Simulation summary

## FeZnCa2Si4O12 (C2)
Boltzmann equation in r2SCAN+U results
remark: without scattering by spins
ratio of the best direction's lattice thermal conductivity to the worst's at 300 K by the Boltzmann equation in r2SCAN+U: 2.19
lattice thermal conductivity in its worst direction at 300 K by the Boltzmann equation in r2SCAN+U: 3.05 W/(m K)
mean lattice thermal conductivity in r2SCAN+U at 300 K: 4.46 W/(m K)

## Zn2AsCl (I-42d)
r2SCAN+rVV10 results
shear modulus: 14 GPa
Young's modulus: 37 GPa

## In2SrAsP (P21/m)
DFT-HSE06 results
calculated least direct gap: 0.83 eV

## Fr4SF2 (Cmmm)
r2SCAN+rVV10 results
bulk modulus: 17 GPa

## Al2O3 (P-3m1)
DFT-r2SCAN results
density: 3.34 g/cm³
energy above competing phases: 60 meV/atom
cohesive energy: 6.39 eV/atom
experiment: Al2O3 (phase not stated): density 4 g/cm³ (fiber), cohesive energy 3076 kJ/mol (298 K, standard enthalpy of atomisation)

## Bi2Ba4Te (I-42d)
r2SCAN+rVV10 results
density: 6.20 g/cm³
energy above competing phases: -44 meV/atom
cohesive energy: 3.85 eV/atom

## CoFeSi2(100) surface (P21)
DFT-r2SCAN results
surface energy: 2.22 J/m²

## Be2MgSi2 (P-3m1)
r2SCAN+rVV10 results
net magnetic moment: 0.00 μB per atom